Simulation summary

formula & symmetry & theory & remark & electron effective mass [m_0] \\
\hline
Na₃HF₂ & P3̄m1 & MS0 & - & 0.56 \\
Li₂ZnF₄ & I4/mmm & PBEsol & - & 0.65 \\
CdBiS₂I & C2/m & LDA & - & 0.26 \\
Mg₃CdHg₂S₆ & C2/m & r²SCAN & doubtful & 0.43 \\
Cs₂Ag₂HfSe₄ & C222 & rev-vdW-DF2 & - & 0.31 \\
NaSr₂LaSe₄ & P2/m & PBEsol & - & 0.45 \\
Zn₄SSeTe₂ & I4̄2m & TASK & - & 0.19 \\
BaSWO₆ & P3 & MS0 & - & 1.27 \\
AlPS₂Se₂ & P1 & PBEsol & - & 0.64 \\
BaMgOPo & P6₃mc & r²SCAN & - & 0.20 \\
Rb2AgCl7 & I4/mmm & r²SCAN & - & 0.47 \\
Cs₄Na₂Li₂Te₃Se & Fmm2 & optB88-vdW & - & 0.23 \\
GaIBr & C2/m & HSE06+D3(BJ) & - & 0.34 \\
BaAgAuSiSe₄ & C2 & TM & - & 0.25 \\
Li₅PSe & P4/mmm & SCAN & - & 0.46 \\
LiCd₂InSe₄ & I4̄2m & AM05 & - & 0.14 \\
Bi₄Se₃O₄ & Amm2 & PBEsol & - & 0.37 \\
LuScIn₂N₄ & Cmmm & PBEsol & doubtful: the gap is so narrow that the bands may be inverted & 0.06 \\
LaBiFeAlO₆ & R3 & PBEsol & not the ground state; doubtful: two programs disagree under PBEsol & 1.41 \\
Cu₂ZrSe₃ & C2/m & r2SCAN+D3(BJ) & - & 0.82 \\
In₂Ga₃P₃Te₂Se & Pmm2 & PBEsol & doubtful: the gap is so narrow that the bands may be inverted & 0.16 \\
CsRbSe & P4/nmm & r²SCAN & - & 0.29 \\
LaLuTa2O8 & C2 & LDA & doubtful & 1.34 \\
Rb3InP2 & Ibam & PBEsol & - & 0.14 \\